1. Mn14FeGa (space group Cmmm, no. 65): r2SCAN meta-GGA Mn 3d PDOS at EF (states/eV/Mn atom) 0.50, Fe 3d PDOS at EF (states/eV/Fe atom) 0.51, Ga 4s PDOS at EF (states/eV/Ga atom) 0.061, Ga 4p PDOS at EF (states/eV/Ga atom) 0.27
2. Zr6MnAg (space group I4/mmm, no. 139): r2SCAN meta-GGA Zr 4d PDOS at EF (states/eV/Zr atom) 0.89, Mn 3d PDOS at EF (states/eV/Mn atom) 0.68, Ag 4d PDOS at EF (states/eV/Ag atom) 0.048
3. Pd8Ga (space group I4/mmm): r2SCAN meta-GGA Pd 4d PDOS at EF (states/eV/Pd atom) 1.23, Ga 4s PDOS at EF (states/eV/Ga atom) 0.11, Ga 4p PDOS at EF (states/eV/Ga atom) 0.16
4. Y2PdGa6 (space group P-3m1): r2SCAN meta-GGA Y 4d PDOS at EF (states/eV/Y atom) 0.64, Pd 4d PDOS at EF (states/eV/Pd atom) 0.30, Ga 4s PDOS at EF (states/eV/Ga atom) 0.042, Ga 4p PDOS at EF (states/eV/Ga atom) 0.24
5. YRuGe (space group I4/mmm, no. 139): r2SCAN meta-GGA Y 4d PDOS at EF (states/eV/Y atom) 0.25, Ru 4d PDOS at EF (states/eV/Ru atom) 0.57, Ge 4s PDOS at EF (states/eV/Ge atom) 0.010, Ge 4p PDOS at EF (states/eV/Ge atom) 0.18
6. ScHf2InN (space group P4/mmm, no. 123): r2SCAN meta-GGA Sc 3d PDOS at EF (states/eV/Sc atom) 0.76, Hf 5d PDOS at EF (states/eV/Hf atom) 0.93, In 5s PDOS at EF (states/eV/In atom) 0.005, In 5p PDOS at EF (states/eV/In atom) 0.088, N 2p PDOS at EF (states/eV/N atom) 0.11
7. URhIn5 (space group P4/mmm, no. 123): r2SCAN meta-GGA U 6d PDOS at EF (states/eV/U atom) 0.40, U 5f PDOS at EF (states/eV/U atom) 0.69, Rh 4d PDOS at EF (states/eV/Rh atom) 0.32, In 5s PDOS at EF (states/eV/In atom) 0.034, In 5p PDOS at EF (states/eV/In atom) 0.19
8. Zn3Ga (space group P21/m): r2SCAN meta-GGA Zn 3d PDOS at EF (states/eV/Zn atom) 0.007, Ga 4s PDOS at EF (states/eV/Ga atom) 0.064, Ga 4p PDOS at EF (states/eV/Ga atom) 0.35
9. CeMg2Si2 (space group P4/mmm, no. 123): r2SCAN meta-GGA Ce 5d PDOS at EF (states/eV/Ce atom) 0.30, Ce 4f PDOS at EF (states/eV/Ce atom) 1.79, Si 3p PDOS at EF (states/eV/Si atom) 0.14
10. Ni2PdZn4 (space group I4/mmm, no. 139): r2SCAN meta-GGA Ni 3d PDOS at EF (states/eV/Ni atom) 0.52, Pd 4d PDOS at EF (states/eV/Pd atom) 0.13, Zn 3d PDOS at EF (states/eV/Zn atom) 0.006
11. VRhSb (space group F-43m, no. 216): r2SCAN meta-GGA V 3d PDOS at EF (states/eV/V atom) 1.35, Rh 4d PDOS at EF (states/eV/Rh atom) 0.19, Sb 5s PDOS at EF (states/eV/Sb atom) 0.036, Sb 5p PDOS at EF (states/eV/Sb atom) 0.13
12. Ca4Y3S8 (space group C2/m): r2SCAN meta-GGA Ca 3d PDOS at EF (states/eV/Ca atom) 0.14, Y 4d PDOS at EF (states/eV/Y atom) 0.54, S 3p PDOS at EF (states/eV/S atom) 0.019